Within optB88-vdW//r²SCAN+rVV10, the reaction MoCl5 → MoCl4* + Cl* on a-HfO2 with an OH site density of 6.7 sites/nm² (1.19 nm² cell) (remark: r2SCAN+rVV10 missed its lab check on barriers; includes a rearrangement of the surface; one patch of a glass that a learned potential made; other bonds change too) is found to have an activation barrier from the adsorbed state of 0.35 eV.
Within PBE0-D3(BJ)//ωB97X-D3(BJ), the gas-phase dissociative ionization e⁻ + AuCl(CNMe) → AuCl + CNMe⁺ + 2 e⁻ (CNMe: methyl isocyanide) (remark: not checked against measurements) is found to have a thermochemical threshold Eth(0 K) of 14.13 eV.
A surface Ru atom (bonded to 6 Al and 4 Ru, and to Cl and Nb of the adsorbate; 0.2 Å above the adsorbate-free surface's top heavy atom) beside reacted NbCl5 (split into Cl3Nb (on Al and Ru) and 2 × Cl (on Al and Ru)) on bare RuAl(110) (coverage 1.00 per nm²) was studied in PBEsol ΔSCF on r²SCAN+rVV10 geometries (remark: its lab check passed, but had no case like this; other products may be lower), where its Ru 3d5/2 core-level shift with respect to the substrate line equals 0.34 eV.
Within r²SCAN+rVV10, TiCl4 adsorbed on bare GaAs(110) (coverage 0.74 per nm², intact) (remark: this method missed its lab check) is found to have an adsorbate binding energy Eb (more negative = stronger binding) of -0.96 eV.
N on O's site with added F near the interface of amorphous SiO2 on amorphous InGaZnO4 (model 2) (1.5 Å into the amorphous InGaZnO4 from interface 1) was studied in HSE06 (remark: one site in one model; the glass itself may hold the carrier; includes a wider rearrangement of the stack; an unsure charge correction; its depth differs with its charge; this method missed its lab check), where its (+4/+3) charge transition level above the VBM of amorphous InGaZnO4 equals 0.01 eV.
Within rev-vdW-DF2, the reaction MoO(OH)Cl2* → MoO(OH)Cl* + Cl* on Mo/N-terminated β-Mo2N(001) is found to have a TS Mo···Cl distance (bond cleavage) of 3.15 Å, a magnitude of the imaginary frequency at the transition state in the rigid-slab approximation of 95 cm⁻¹, a net atomic Bader charges summed over the adsorbate in the transition state of -1.48 e and a change in forward activation energy on including zero-point energy of -0.03 eV.
The substitutional In-Pt pair (both on Ag sites) in Ag (silver) [Fm-3m] (108-site supercell, 5.03 Å apart, on lattice sites 5.03 Å apart, sharing 2 host neighbours) was studied in PBEsol on rescaled r²SCAN geometries (remark: the same calculation in r2SCAN missed its lab check on indium's pairs in Cu and Ag; may not be converged with the k-mesh), where its pair binding energy (positive when binding is favorable) equals -0.001 eV.
Within CCSD(T)//ωB97X-D3(BJ), gaseous MeNH2 (name: methylamine) is found to have an IE_v of 9.74 eV and an IE_ad of 9.01 eV.
Within r2SCAN, a Ga atom (bonded to 4 O at 1.83 to 1.86 Å) (the 2nd highest in coupling of 3 such) in a-In-Ga-O (cation ratio In:Ga = 1:5) (defect-free, quenched sample 2) (remark: such values missed their lab check; a learned potential made the glass) is found to have a C_Q(⁷¹Ga) of 9.1 MHz and an electric field gradient asymmetry parameter of 0.76.
Within LAK with a full core hole on r²SCAN geometries, an O atom (neighbours Ga at 1.87 Å (which has 4 O), Ga at 1.89 Å (4 O), Zn at 1.96 Å (4 O)) in amorphous InGaZnO4 of low density (5.24 g/cm³) (defect-free, quenched sample 2, 1 eV broadening, energy scale calibrated to ZnO's measured peak) (remark: not checked against measurements; a learned potential made the glass) is found to have an O K-edge absorption cross section at the 1st of 3 peaks of 1.09 Mb, an absolute height of the 2nd of 3 peaks in the oxygen K-edge absorption spectrum of 0.66 Mb and an absolute height of the 3rd of 3 oxygen K-edge absorption peaks of 0.67 Mb.
the gas-phase dissociative electron attachment e⁻ + SnCl4(SMe2) → SnCl3(SMe2) + Cl⁻ was studied in B2GP-PLYP-D3(BJ)//ωB97X-D3(BJ) (remark: not checked against measurements), where its thermochemical threshold Eth(0 K) equals -0.17 eV.
Se on O's site in alpha-Al2O3 [R-3c] (net spin 0 μB at charge +6 and 1 μB at charge +5) was studied in HSE06 (remark: it has rearranged away from the named sites; an unsure charge correction), where its charge-state transition level (6+/5+) referenced to the VBM equals 0.11 eV and its charge-state transition level (6+/5+) under the CBM equals 8.00 eV.
the gas-phase dissociative electron attachment e⁻ + RhCp(CO)(PH3) → RhCp(CO)⁻ + PH3 was studied in B2GP-PLYP-D3(BJ)//ωB97X-D3(BJ) (remark: not checked against measurements), where its thermochemical threshold Eth(0 K) equals 0.64 eV.
tetragonal tin monophosphide was studied in r²SCAN + Boltzmann transport (remark: this method missed its lab check), where its phonon-limited electrical resistivity along a at 673 K equals 14.6 μΩ·cm, its phonon-limited electrical resistivity along c at 673 K equals 112 μΩ·cm and its phonon-limited electrical resistivity at 673 K, averaged over directions equals 20.5 μΩ·cm.
Within HSE06 (partly with r²SCAN force constants) + T-matrix and Boltzmann transport, a nickel interstitial in c-boron nitride (neutral, 1e20 defects/cm³) (remark: the same calculation in r2SCAN missed its lab check) is found to have an average defect scattering rate of 3 THz phonons from the force-constant difference alone of 10 ns⁻¹, an average defect scattering rate of 4 THz phonons from the force-constant difference alone of 79 ns⁻¹, an average defect scattering rate of 6 THz phonons from the force-constant difference alone of 330 ns⁻¹, an average defect scattering rate of 8 THz phonons from the force-constant difference alone of 290 ns⁻¹, an average defect scattering rate of 12 THz phonons from the force-constant difference alone of 150 ns⁻¹ and an average defect scattering rate of 16 THz phonons from the force-constant difference alone of 160 ns⁻¹.
A surface O atom (bonded to Si; accepting an H bond from N, accepting an H bond from O; 0.4 Å below the adsorbate-free surface's top heavy atom) beside reacted Zr(NEtMe)4 (turned into C12H34N4Zr (with H2 from the slab, on O)) on SiO2 (amorphous, 4.1 surface OH per nm²) (coverage 0.69 per nm²) was studied in PBEsol ΔSCF on r²SCAN+rVV10 geometries (remark: its lab check passed, but had no case like this; one small patch, and a learned potential made the glass; the surface is metastable, as it has a lower form; other products may be lower), where its O 1s BE (vs. E_vac of the adsorbate-free surface, one-point calibration to experiment) equals 535.55 eV and its O 1s core-level shift with respect to the substrate line equals -2.61 eV.
gaseous InMe2(NiPr2) (name: (diisopropylamido)dimethylindium) was studied in ωB97M-V without VV10//ωB97X-D3(BJ) (remark: not checked against measurements), where its average static electronic dipole polarizability equals 21.8 Å3.
Within HSE06, Mn on Si's site in 4H-SiC [P63mc] (in its lowest form at each charge) (remark: a doubtful electronic state; its two charges lie on unlike sites or axes; not checked against measurements) is found to have an ε(0/-1) − E_VBM at ΔV/V = -1.5% (hydrostatic) of 1.682 eV, an ε(0/-1) − E_VBM at ΔV/V = +1.5% (hydrostatic) of 1.594 eV, a Fermi level above EV at which the stable charge state changes between 0 and -1, with -2% biaxial strain in the (001) plane of 1.767 eV, a Fermi level above EV at which the stable charge state changes between 0 and -1, with +2% biaxial strain in the (001) plane of 1.174 eV and a (0/-1) charge transition level above the VBM at +1% strain under uniaxial stress along [100] of 1.518 eV.
Within r²SCAN with a full core hole, an O atom (neighbours In at 2.07 Å (which has 5 O), In at 2.10 Å (6 O), In at 2.13 Å (6 O); 2.88 Å from the defect) at an O vacancy (charge 0; the missing O was bonded to 3 In; nearest metals In at 1.9 Å, In at 2.0 Å, In at 2.3 Å, In at 3.5 Å and In at 3.8 Å) in amorphous indium gallium zinc oxide with an atomic ratio of In:Ga:Zn = 10:1:1 (1 eV broadening, energy scale calibrated to ZnO's measured peak) (remark: not checked against measurements; a learned potential made the glass; it may ionize in a larger cell) is found to have an O K-edge absorption cross section at the 1st of 2 peaks of 0.75 Mb and an absolute height of the 2nd of 2 peaks in the oxygen K-edge absorption spectrum of 0.93 Mb.
Within r²SCAN-D4//ωB97X-D3(BJ), the gas-phase dissociative ionization e⁻ + P(OMe) → P⁺ + OCH3 + 2 e⁻ (remark: not checked against measurements) is found to have a thermochemical threshold Eth(0 K) of 13.81 eV.
Within r²SCAN+rVV10, wurtzite BeO with 25% Mg on the cation sublattice (stress-free, one quasi-random Be36Mg12O48 cell, single domain) (remark: not checked against measurements) is found to have a piezoelectric stress constant e33 of 1.33 C/m2, a piezoelectric stress constant e31 of -0.56 C/m2, a piezoelectric stress constant e15 of -0.21 C/m2 and an effective piezoelectric stress coefficient e31,f of a clamped film of -1.06 C/m2.
Within r²SCAN+rVV10, a full inhibitor layer of 3-hexyne (bound by hexyne → C6H9* + ½ H2) on bare Co(0001) surface (1.47 nm² cell, 3.4 molecules per nm²) (remark: this method missed its lab check on layers' densities and losses) is found to have a mean reaction energy, ΔE_rxn, per molecule of -1.91 eV and an adsorption reaction energy of the weakest-bound molecule in the layer (negative = exothermic) of -1.13 eV.
Within HISS, a Si dangling bond (backed by three O) with added H near the interface of SiO2 on Si(001) (model 4) (3.3 Å into the amorphous SiO2 from interface 1) (remark: one site in one model; a lower structure may be missing; the same calculation in HSE06 missed its lab check) is found to have a binding energy of H relative to a free H atom (positive if bound), charge state 0 before and after binding of 4.31 eV and an energy gained on binding a free hydrogen atom when the Fermi level lies at the conduction band minimum of silicon of 4.31 eV.
Within r²SCAN-D4//ωB97X-D3(BJ), dissociative electron capture by gaseous GaClBr2 to give GaClBr⁻ and atomic bromine (remark: not checked against measurements) is found to have a thermochemical threshold Eth(0 K) of 0.53 eV.
Decohesion between adjacent (311) planes in MgO (magnesium oxide) [Fm-3m] (cut between atomic planes 0.63 Å apart, with O outermost on one side and Mg on the other) was studied in r2SCAN, where its normal traction Tn at rigid opening δ = 0.15 Å equals 20.7 GPa, its normal traction Tn at rigid opening δ = 0.3 Å equals 32.2 GPa, its normal traction Tn at rigid opening δ = 0.45 Å equals 38.5 GPa, its normal traction Tn at rigid opening δ = 0.6 Å equals 41.4 GPa, its normal traction Tn at rigid opening δ = 0.8 Å equals 42.3 GPa and its normal traction Tn at rigid opening δ = 1.05 Å equals 40.7 GPa.
dissociative electron capture by gaseous GeOBr2 to give GeBr2⁻ and atomic oxygen was studied in CCSD(T)//ωB97X-D3(BJ) (remark: not checked against measurements), where its thermochemical threshold Eth(0 K) equals 1.87 eV.
Within ωB97M-V without VV10//ωB97X-D3(BJ), gaseous As2H4 (name: diarsane) is found to have a molecular dipole moment of 0.00 D.
Within r²SCAN+rVV10, a surface N atom (bonded to 2 Si, and to Zr of the adsorbate; 0.3 Å below the adsorbate-free surface's top heavy atom; one of 3 alike) beside intact adsorbed ZrCl4 on adsorbate-free β-Si3N4(0001) (coverage 0.67 per nm²) (remark: the surface is metastable, as it has a lower form) is found to have a minimum N–Si bond length of 1.69 Å, a maximum N–Si bond length of 1.75 Å and a nitrogen–zirconium bond distance to the adsorbate of 2.25 Å.
Within HSE06, self-trapped holes (a peroxide at charge +2) in amorphous In-Zn oxide (In:Zn = 1:2) (on atoms within a few Å of an O site at the top of the valence band, originally bonded to Zn at 1.91 Å, Zn at 2.00 Å, In at 2.11 Å, Zn at 2.40 Å, Fermi level at the conduction band minimum, against the perfect film) (remark: a learned potential made the glass; not checked against measurements, and a related check on crystals missed; a single hole may be bound too weakly; one site in one model) is found to have an E_f (q = +1) of 1.51 eV.
Within r²SCAN-D4/SMD//B3LYP-D4, the aqueous oxidation of the Si-H bond of Si-H on the dimer of a nine-atom cage cut from Si(100) and capped with H (a cluster model of silicon) by H2O2 (3 further explicit waters, etchant at 1 mol/L, an alternative to the lowest path found, one-step oxidation) (remark: this method missed its lab check) is found to have an effective activation Gibbs energy at 25 °C (maximum rise above the lowest preceding minimum, reactants included) of 94.3 kJ/mol.
the isolated neutral N–Na diatomic system (lowest electronic state found, classical scattering by the repulsive part of the potential, N striking Na at rest, by laboratory energy) was studied in scalar-relativistic r²SCAN (remark: not checked against measurements), where its elastic stopping cross section at 161 eV equals 121 eV Å², its elastic stopping cross section at 483 eV equals 188 eV Å², its elastic stopping cross section at 1609 eV equals 264 eV Å² and its elastic stopping cross section at 4828 eV equals 280 eV Å².
B substituting for Ga at the 180° domain wall on (10-10) in wurtzite GaN (the zigzag inversion boundary IDB*, charge 0, one defect per 99 Å² of wall) was studied in r²SCAN+rVV10 (remark: not checked against measurements), where its E_bind (defect–wall, positive when attractive) equals 0.175 eV and its absolute value of the defect energy difference between the two domains equals 0.000 eV.